First-principles data

With LDA, we obtain for antipolar orthorhombic (Pbca) ZrO2 with Ca on 3.12% of the cation sites and compensating vacancies on 1.56% of the O sites (clamped to the polar phase's (111) plane at -1% biaxial strain, in its own lowest orientation, one quasi-random Zr31CaO63 cell) (remark: not checked against measurements) a shortest pseudocubic lattice parameter of 4.983 angstrom, an intermediate pseudocubic lattice constant of 5.036 angstrom and a longest pseudocubic lattice parameter of 5.197 angstrom.
With HSE06, we obtain for monoclinic (P21/c) HfO2 with Si on 9.38% of the cation sites (stress-free, one quasi-random Hf29Si3O64 cell) (remark: not checked against measurements; the monoclinic phase is strongly distorted) a shortest pseudocubic lattice parameter of 5.073 angstrom, an intermediate pseudocubic lattice constant of 5.081 angstrom and a longest pseudocubic lattice parameter of 5.353 angstrom.
With GGA-PBEsol, we obtain for P42/nmc-phase Hf0.5Zr0.5O2 whose cation sites are 6.25% Lu and whose O sites are 1.56% vacant, the vacancies compensating the dopant (clamped to the polar phase's (001) plane at 0% biaxial strain, in its own lowest orientation, one quasi-random Hf15Zr15Lu2O63 cell) (remark: not checked against measurements; the tetragonal cell is distorted, and is tetragonal only on average) a shortest pseudocubic lattice parameter of 5.045 angstrom, an intermediate pseudocubic lattice constant of 5.081 angstrom and a longest pseudocubic lattice parameter of 5.248 angstrom.
With LDA, we obtain for P42/nmc-phase ZrO2 whose cation sites are 6.25% Al and whose O sites are 1.56% vacant, the vacancies compensating the dopant (clamped to the polar phase's (111) plane at -2% biaxial strain, in its own lowest orientation, one quasi-random Zr30Al2O63 cell) (remark: not checked against measurements) a shortest pseudocubic lattice parameter of 5.004 angstrom, an intermediate pseudocubic lattice constant of 5.012 angstrom and a longest pseudocubic lattice parameter of 5.123 angstrom.
Calculations on Hf0.5Zr0.5O2, tetragonal, S.G. P42/nmc, 6.25% of cation sites occupied by Si (clamped to the polar phase's (001) plane at -1% biaxial strain, in its own lowest orientation, one quasi-random Hf15Zr15Si2O64 cell) with r²SCAN (remark: not checked against measurements; the tetragonal cell is distorted, and is tetragonal only on average) yield a shortest pseudocubic lattice parameter of 4.984 angstrom, an intermediate pseudocubic lattice constant of 5.083 angstrom and a longest pseudocubic lattice parameter of 5.267 angstrom.
Calculations on monoclinic (P21/c) ZrO2 with S on 6.25% of the anion sites (stress-free, Zr32O60S4 cell) with r²SCAN+rVV10 (remark: not checked against measurements) yield a shortest pseudocubic lattice parameter of 5.184 angstrom, an intermediate pseudocubic lattice constant of 5.229 angstrom and a longest pseudocubic lattice parameter of 5.319 angstrom.
With LDA, we obtain for yttrium and silicon co-doped monoclinic ZrO2 (P21/c) on 12.5% and 6.25% of cation sites respectively, with 3.12% of O sites vacant for charge compensation (stress-free, one quasi-random Zr26Y4Si2O62 cell) (remark: not checked against measurements; the monoclinic phase is strongly distorted) a shortest pseudocubic lattice parameter of 5.134 angstrom, an intermediate pseudocubic lattice constant of 5.142 angstrom and a longest pseudocubic lattice parameter of 5.311 angstrom.
With GGA-PBEsol, we obtain for yttrium and cerium co-doped monoclinic HfO2 (P21/c) on 12.5% and 6.25% of cation sites respectively, with 3.12% of O sites vacant for charge compensation (stress-free, one quasi-random Hf26Y4Ce2O62 cell) a shortest pseudocubic lattice parameter of 5.186 angstrom, an intermediate pseudocubic lattice constant of 5.199 angstrom and a longest pseudocubic lattice parameter of 5.343 angstrom.
Calculations on monoclinic P21/c ZrO2 co-doped with Lu (12.5%) and Ta (12.5%) on the cation sublattice (stress-free, one quasi-random Zr24Lu4Ta4O64 cell) with HSE06 (remark: not checked against measurements) yield a shortest pseudocubic lattice parameter of 5.150 angstrom, an intermediate pseudocubic lattice constant of 5.200 angstrom and a longest pseudocubic lattice parameter of 5.325 angstrom.
With LDA, we obtain for ZrO2 + 12.5 at.% Yb (cation basis), orthorhombic Pbca, antipolar, with 3.12% of O sites empty to balance the dopant charge (stress-free, one quasi-random Zr28Yb4O62 cell) (remark: not checked against measurements) a shortest pseudocubic lattice parameter of 5.037 angstrom, an intermediate pseudocubic lattice constant of 5.074 angstrom and a longest pseudocubic lattice parameter of 5.199 angstrom.
With LDA, we obtain for antipolar orthorhombic (Pbca) HfO2 with Sr on 6.25% of the cation sites and compensating vacancies on 3.12% of the O sites, with the dopants filling adjacent cation planes in turn, normal to the polar phase's b axis (stress-free, Hf30Sr2O62 cell) (remark: not checked against measurements) a shortest pseudocubic lattice parameter of 4.961 angstrom, an intermediate pseudocubic lattice constant of 5.058 angstrom and a longest pseudocubic lattice parameter of 5.207 angstrom.
With LDA, we obtain for Si/Ti co-doped tetragonal HfO2 (P42/nmc) with 3.12% Si and 3.12% Ti on the cation sites (stress-free, one quasi-random Hf30SiTiO64 cell) (remark: not checked against measurements; the tetragonal cell is distorted, and is tetragonal only on average) a shortest pseudocubic lattice parameter of 4.999 angstrom, an intermediate pseudocubic lattice constant of 5.001 angstrom and a longest pseudocubic lattice parameter of 5.117 angstrom.